Computed values

In1 Ni2 Pd1 Sb1 (space group P3m1) was studied in r²SCAN, where its heat of formation equals -0.25 eV atom⁻¹. Br1 Cs1 I2 Sn1 (space group Pmmm) (initialized in the P21/m phase) was studied in optB86b-vdW (remark: doubtful: it includes the strain energy of another functional's geometry), where its total-energy difference E − E_Pmmm equals 0.020 meV/atom.